Compound & System & Method & Remark & VBM depth below vacuum [eV] \\
\hline
ZnGeSe2 & sheet & PBEsol & doubtful & 6.0 \\
gallium(II) selenide & freestanding sheet & PW91 & - & 5.9 \\
Zn2NBr & freestanding sheet, -2% biaxial strain in its plane & PBEsol+SOC & doubtful & 4.1 \\
HfSnS2Se2 & freestanding sheet, +3% biaxial strain in its plane & r²SCAN & doubtful & 6.6 \\
ordered AlSe0.5S0.5 & freestanding sheet, +2% biaxial strain in its plane & PBE & - & 5.9 \\
AsSbSTe2 & freestanding sheet, -1.5% biaxial strain in its plane & PBE+D3(BJ) & doubtful & 5.9 \\
HSnPO3 & freestanding sheet, +2.25% uniaxial strain in its plane, at right angles to a shortest lattice vector & PBEsol & - & 6.1 \\
Mo2S3Se & sheet & r²SCAN & doubtful & 5.7 \\
cobalt dibromide & freestanding sheet, +2.4% uniaxial strain along a shortest lattice vector, other dimensions held & revPBE & - & 5.7 \\
ordered WSe1.5S0.5 & freestanding sheet, +1% uniaxial strain along a shortest lattice vector & WC & - & 5.4 \\
ordered GaSe0.5S0.5 & freestanding sheet, -1% biaxial strain in its plane & r²SCAN & doubtful & 6.4 \\
BiSbI6 & freestanding sheet, +1% uniaxial strain along a shortest lattice vector & r²SCAN & - & 6.6 \\
tin(II) sulfate & freestanding sheet, -0.5% biaxial strain in its plane & PBEsol & - & 8.0 \\
ordered Sn0.5Ge0.5Bi2Te4 & freestanding sheet, +3% uniaxial strain in its plane, at right angles to a shortest lattice vector, other dimensions held & PBE & - & 5.1 \\
zirconium(IV) sulfide & freestanding sheet & LDA & - & 6.5 \\
indium(II) selenide & freestanding sheet & r²SCAN & - & 5.7 \\
gallium(II) telluride & freestanding sheet & PW91 & - & 5.4 \\
GeSnSe4 & sheet, +1.6% biaxial strain in its plane & PBE0@PBE & - & 6.8 \\
GeBiSbTe4 & sheet, +1% uniaxial strain in its plane, at right angles to a shortest lattice vector & PBE & doubtful & 5.2 \\
Pt4Tl2Bi3I3 & sheet & HSE06@PBE & doubtful & 5.4 \\
Bi2InSb3Se9 & freestanding sheet & PBEsol & doubtful & 5.4 \\
Ge2SeTe & sheet, +0.5% biaxial strain in its plane & rev-vdW-DF2 & - & 4.5 \\
ordered BiGaSe0.5TeS1.5 & freestanding sheet & PBE+D4 & doubtful & 5.3 \\
chromium(III) bromide & freestanding sheet & optB86b-vdW & - & 6.4 \\